Calculated properties

According to optB88-vdW//rev-vdW-DF2, the elementary step Ta(CH₃OH)(CH₃O)(NH)(ad) → Ta(CH₃O)(NH)(ad) + CH₃OH(ad) on ε-TaN(101̄1) terminated by N atoms (remark: the same calculation in rev-vdW-DF2 missed its lab check) has an activation barrier from the adsorbed reactant of 0.65 eV.